HISS gives an O vacancy with added 2 F near the interface of amorphous Al2O3 on β-Ga2O3(-201) (1.1 Å into the β-Ga2O3 from interface 1) (remark: one site in one model; includes a wider rearrangement of the stack; involves a charge at which the stack's own anions bond to each other; the same calculation in HSE06 missed its lab check) an ε(+2/0) above the β-Ga2O3 valence band maximum of 2.83 eV.